DFT results

TaLaO$_{4}$ (space group P2/c), under uniaxial strain of -0.5% in the [001] direction by PBEsol -> electron effective mass 1.58 m_e